PBE predicts that a neutral antimony antisite on the sulfur site (site 1 of 4) in KSbP2S7 (space group C2) (33-site supercell, all Δμ = 0 relative to the elemental phases) has a formation energy of 1.7 eV.